DFT results

amorphous InGaZnO4, In atom (bonded to 5 O; to 6 O without the defect; 2.57 Å from the defect) at an O vacancy (charge 0; the missing O was bonded to 3 In and 1 Ga; nearest metals Ga at 1.8 Å, In at 2.0 Å, In at 2.3 Å, In at 2.6 Å and Ga at 3.6 Å); r²SCAN (remark: not checked against measurements; a learned potential made the glass; it may ionize in a larger cell; with the core hole its sign may differ); initial-state In 1s core-level shift (CLS) from the mean In binding energy in the defect-free film 0.40 eV; ΔEB(In 1s, initial state) with respect to the same site in the defect-free cell 0.04 eV
amorphous In-Ga-Zn oxide (In:Ga:Zn = 10:1:1), In atom (neighbours O at 2.06, 2.12, 2.13, 2.19 and 2.24 Å; nearest metal In at 3.23 Å; 2.27 Å from the defect) at an O vacancy (charge +2; the missing O was bonded to 3 In and 1 Zn; nearest metals Zn at 2.3 Å, In at 2.3 Å, In at 2.4 Å, In at 2.7 Å and Zn at 3.1 Å); r²SCAN (remark: not checked against measurements; a learned potential made the glass; without the cell's charged background, about 0.2 eV higher per unit of positive charge; with the core hole its sign may differ); initial-state In 1s core-level shift (CLS) from the mean In binding energy in the defect-free film 0.58 eV; ΔEB(In 1s, initial state) with respect to the same site in the defect-free cell 0.69 eV
amorphous multicomponent oxide with In, Ga and Zn cations in a mole ratio of 1:1:2, In atom (bonded to 6 O; 3.42 Å from the defect) at an O vacancy holding two H (charge 0; as two H on metals; the missing O was bonded to 2 In and 2 Zn; nearest metals Zn at 2.1 Å, Zn at 2.2 Å, In at 2.2 Å, In at 2.5 Å and Zn at 3.5 Å); r²SCAN (remark: not checked against measurements; a learned potential made the glass; with the core hole its sign may differ); initial-state In 1s core-level shift (CLS) from the mean In binding energy in the defect-free film 0.06 eV; ΔEB(In 1s, initial state) with respect to the same site in the defect-free cell 0.07 eV
amorphous InGaO_x (In/Ga = 2/1), In atom (bonded to 4 O and 1 H; to 6 O without the defect; 2.14 Å from the defect) at an O vacancy holding two H (charge 0; as two H on metals; the missing O was bonded to 4 In; nearest metals In at 2.1 Å, In at 2.2 Å, In at 2.6 Å, In at 2.6 Å and In at 3.5 Å); r²SCAN (remark: not checked against measurements; a learned potential made the glass; with the core hole its sign may differ); initial-state In 1s core-level shift (CLS) from the mean In binding energy in the defect-free film 0.48 eV; ΔEB(In 1s, initial state) with respect to the same site in the defect-free cell 0.69 eV
amorphous multicomponent oxide with In, Ga and Zn cations in a mole ratio of 5:1:6, In atom (with a share of the trapped electrons; neighbours O at 2.10, 2.12 and 2.15 Å; nearest metal Zn at 2.91 Å; 3.0 Å from the defect) at interstitial H (charge -1; as a hydroxyl; nearest metals In at 2.5 Å, In at 2.6 Å, Zn at 2.6 Å, Zn at 2.7 Å and In at 2.9 Å); r²SCAN (remark: not checked against measurements; a learned potential made the glass; it may ionize in a larger cell; metals trap two of the electrons, and in HSE06 such forms are almost never as stable as charge +1; includes a lasting rearrangement of the glass; without the cell's charged background, about 0.2 eV higher per unit of positive charge; with the core hole its sign may differ); initial-state In 1s core-level shift (CLS) from the mean In binding energy in the defect-free film 0.34 eV; ΔEB(In 1s, initial state) with respect to the same site in the defect-free cell 0.30 eV
amorphous InGaO_x (In/Ga = 1/1), In atom (neighbours O at 2.05, 2.06, 2.13, 2.17 and 2.20 Å; nearest metal Ga at 3.07 Å), defect-free, quenched sample 2; r²SCAN (remark: not checked against measurements; a learned potential made the glass); initial-state In 1s core-level shift (CLS) from the mean In binding energy in the defect-free film -0.14 eV
amorphous multicomponent oxide with In, Ga and Zn cations in a mole ratio of 3:1:2, In atom (with a share of the trapped electrons; neighbours O at 2.10, 2.12, 2.29 and 2.55 Å; nearest metal In at 2.84 Å; 2.72 Å from the defect) at interstitial H (charge -1; as a hydroxyl; nearest metals Ga at 2.4 Å, In at 2.6 Å, Zn at 2.7 Å, In at 2.7 Å and In at 2.9 Å); r²SCAN (remark: not checked against measurements; a learned potential made the glass; metals trap two of the electrons, and in HSE06 such forms are almost never as stable as charge +1; includes a lasting rearrangement of the glass; without the cell's charged background, about 0.2 eV higher per unit of positive charge; with the core hole its sign may differ); initial-state In 1s core-level shift (CLS) from the mean In binding energy in the defect-free film 0.46 eV; ΔEB(In 1s, initial state) with respect to the same site in the defect-free cell 0.92 eV
amorphous InZnO_x (In/Zn = 5/1), In atom (bonded to 5 O; 3.84 Å from the defect) at an O vacancy (charge +2; the missing O was bonded to 3 In; nearest metals In at 2.0 Å, In at 2.3 Å, In at 2.7 Å, In at 3.2 Å and In at 3.3 Å); r²SCAN (remark: not checked against measurements; a learned potential made the glass; without the cell's charged background, about 0.2 eV higher per unit of positive charge; with the core hole its sign may differ); initial-state In 1s core-level shift (CLS) from the mean In binding energy in the defect-free film 0.37 eV; ΔEB(In 1s, initial state) with respect to the same site in the defect-free cell 0.16 eV
amorphous multicomponent oxide with In, Ga and Zn cations in a mole ratio of 4:1:1, In atom (neighbours O at 2.10, 2.14, 2.18, 2.21 and 2.23 Å; H at 2.05 Å; nearest metal In at 3.21 Å; 2.05 Å from the defect) at an O vacancy holding two H (charge +2; as one H on metal and a hydroxyl; the missing O was bonded to 3 In and 1 Ga; nearest metals In at 2.2 Å, In at 2.2 Å, In at 2.3 Å, Ga at 2.4 Å and In at 3.1 Å); r²SCAN (remark: not checked against measurements; a learned potential made the glass; without the cell's charged background, about 0.2 eV higher per unit of positive charge; with the core hole its sign may differ); initial-state In 1s core-level shift (CLS) from the mean In binding energy in the defect-free film 0.08 eV; ΔEB(In 1s, initial state) with respect to the same site in the defect-free cell 0.26 eV
amorphous InZnO_x (In/Zn = 2/1), In atom (bonded to 5 O; to 6 O without the defect; 3.93 Å from the defect) at an O vacancy holding two H (charge 0; as two H on metals; the missing O was bonded to 4 In; nearest metals In at 2.1 Å, In at 2.2 Å, In at 2.7 Å, In at 3.0 Å and In at 3.5 Å); r²SCAN (remark: not checked against measurements; a learned potential made the glass; the structure isn't a minimum in HSE06; with the core hole its sign may differ); initial-state In 1s core-level shift (CLS) from the mean In binding energy in the defect-free film -0.14 eV; ΔEB(In 1s, initial state) with respect to the same site in the defect-free cell 0.26 eV
amorphous multicomponent oxide with In, Ga and Zn cations in a mole ratio of 2:1:1, In atom (bonded to 6 O; 2.95 Å from the defect) at interstitial H (charge -1; as a hydroxyl; nearest metals In at 2.6 Å, In at 2.6 Å, Ga at 2.6 Å, In at 3.0 Å and In at 3.1 Å); r²SCAN (remark: not checked against measurements; a learned potential made the glass; it may ionize in a larger cell; metals trap two of the electrons, and in HSE06 such forms are almost never as stable as charge +1; includes a lasting rearrangement of the glass; without the cell's charged background, about 0.2 eV higher per unit of positive charge; with the core hole its sign may differ); initial-state In 1s core-level shift (CLS) from the mean In binding energy in the defect-free film 0.14 eV; ΔEB(In 1s, initial state) with respect to the same site in the defect-free cell -0.04 eV
amorphous multicomponent oxide with In, Ga and Zn cations in a mole ratio of 1:3:2, In atom (bonded to 5 O and 1 H; to 5 O without the defect; 1.91 Å from the defect) at interstitial H (charge -1; as H on metal; nearest metals Zn at 1.8 Å, In at 1.9 Å, Ga at 2.7 Å, In at 3.2 Å and Ga at 3.2 Å); r²SCAN (remark: not checked against measurements; a learned potential made the glass; usually not the lowest form at this charge; without the cell's charged background, about 0.2 eV higher per unit of positive charge; with the core hole its sign may differ); initial-state In 1s core-level shift (CLS) from the mean In binding energy in the defect-free film -0.13 eV; ΔEB(In 1s, initial state) with respect to the same site in the defect-free cell -0.42 eV